When a B atom (in B2H6; bonded to 3 H, and to N of the surface) of reacted B2H6 (rearranged) on clean GaN(10-10) surface (at a coverage of 1.01/nm²) is calculated with r2SCAN ΔSCF on r2SCAN+rVV10 geometries (remark: its lab check passed, but had no case like this; other products may be lower), the core-level B 1s binding energy (from the vacuum level of the adsorbate-free surface, calibrated to one measured line) is 194.56 eV.